Calculated properties

According to DFT (r2SCAN), a neutral Sb-on-Fe antisite defect (Sb(Fe)) in Ca2FeSbO6 [P2_1/c] (40-atom cell, μi = μi(pure element)) (remark: not the ground state) has an E_form of 1.94 eV. According to r2SCAN+D4, a neutral Se-on-Te antisite defect (Se(Te)) in Hg3SSeTe [Imm2] (30-atom cell, μi = μi(pure element)) has an E_form of -0.18 eV. At the MS0 level, the neutral Sb vacancy (V(Sb)) in NaLi2Sb [Fm-3m] (32-atom cell, μi = μi(pure element)) (remark: doubtful: the cell isn't fully relaxed) shows an E_form of 3.94 eV. According to hybrid DFT (HSE06), the neutral O vacancy (V(O)) (next to 3 Zr) in PbZrO3 [P2_1/c] (40-atom cell, μi = μi(pure element)) has an E_form of 6.14 eV. According to hybrid DFT (HSE06), the neutral B vacancy (V(B)) in ScMnFeB2 [I-4m2] (25-atom cell, μi = μi(pure element)) (remark: doubtful: it includes the strain energy of another functional's geometry) has an E_form of 1.80 eV. At the MS1 level, the neutral Sc vacancy (V(Sc)) (site 2 of 3) in Sc5AlN6 [Cmmm] (24-atom cell, μi = μi(pure element)) (remark: doubtful: it includes the strain energy of another functional's geometry) shows an E_form of 9.36 eV. According to SG4, the neutral N interstitial (N(i)) in MgHf4Zr5 [P4/mmm] (40-atom cell, μi = μi(pure element)) (remark: doubtful: it includes the strain energy of another functional's geometry) has an E_form of -4.09 eV. At the DFT-PBEsol level, the neutral Hf vacancy (V(Hf)) in Hf2WTiO8 [C2] (36-atom cell, μi = μi(pure element)) shows an E_form of 3.02 eV. At the DFT (r2SCAN) level, a neutral native O interstitial (O(i)) in In2TiO5 [Cmcm] (48-atom cell, μi = μi(pure element)) shows an E_form of 0.92 eV. According to DFT (r2SCAN), the neutral Fe vacancy (V(Fe)) (site 2 of 5) in Fe7NiB4 [Amm2] (36-atom cell, μi = μi(pure element)) has an E_form of 2.09 eV. According to MACE-MPA-0 (machine-learned potential), a neutral Hf-on-Co antisite defect (Hf(Co)) in HfCoP [Pnma] (24-atom cell, μi = μi(pure element)) has an E_form of 2.77 eV. At the r2SCAN+rVV10 level, the neutral Li interstitial (Li(i)) in β-InSe (32-atom host supercell, Se-rich regime) (remark: doubtful: it includes the strain energy of another functional's geometry) shows an E_form of -0.71 eV. At the DFT (r2SCAN) level, a neutral Pd vacancy (site 5 of 5) in Pd14AuBi [P4/mmm] (32-atom cell, from the pure elements) shows an E_form of 1.04 eV. According to DFT (r2SCAN), the neutral Ni vacancy (V(Ni)) (site 2 of 2) in CoNi3Si8 [Cmmm] (24-atom cell, μi = μi(pure element)) has an E_form of 2.79 eV. At the hybrid DFT (HSE06) level, the neutral Zn vacancy (V(Zn)) (site 3 of 3) in Mg4CdZn3O8 [Pm] (32-atom cell, μi = μi(pure element)) (remark: doubtful: it includes the strain energy of another functional's geometry) shows an E_form of 6.54 eV. At the hybrid DFT (HSE06) level, a neutral I-on-Hf antisite defect (I(Hf)) in Cs2HfBrI5 [I4mm] (36-atom cell, μi = μi(pure element)) (remark: doubtful: it includes the strain energy of another functional's geometry) shows an E_form of 7.56 eV. According to PET-MAD-S 1.6 (machine-learned potential), the neutral Pd vacancy (V(Pd)) (next to 2 Ca and 10 Pd) in CaPd7 [Fm-3m] (32-atom host supercell, Pd-rich regime) has an E_form of 1.16 eV. According to DFT-PBEsol, a neutral Ni vacancy in NiAlSn [F-43m] (24-atom cell, from the pure elements) has an E_form of 1.57 eV. At the r2SCAN+rVV10 level, the neutral Fe vacancy (V(Fe)) in FeCo3 [P4/nmm] (32-atom host supercell, Fe-rich regime) shows an E_form of 2.62 eV. According to PET-OMAD-S (machine-learned potential), the neutral Ta vacancy (V(Ta)) (6-fold site) in HfTa3C2 [P6_3/mmc] (48-atom cell, μi = μi(pure element)) has an E_form of 5.11 eV. At the DFT (r2SCAN) level, a neutral Zn-on-Cd antisite defect (Zn(Cd)) (next to 3 S and 1 Te) in Cd2Zn2S3Te [Pm] (32-atom cell, μi = μi(pure element)) shows an E_form of -0.27 eV. At the r2SCAN+D3(BJ)-ATM level, a neutral In-on-Nb antisite defect (In(Nb)) (site 3 of 4) in Nb15In [Pm-3m] (32-atom host supercell, Nb-rich regime) shows an E_form of 0.41 eV. At the DFT-PBEsol level, the neutral Mg vacancy (V(Mg)) in CsMg2Zn2As3 [Pmmm] (32-atom cell, μi = μi(pure element)) shows an E_form of 2.65 eV. At the hybrid DFT (HSE06) level, the neutral C vacancy (V(C)) (site 3 of 5) in Zr3TiMoC5 [Cm] (30-atom cell, μi = μi(pure element)) (remark: doubtful: it includes the strain energy of another functional's geometry) shows an E_form of 0.56 eV.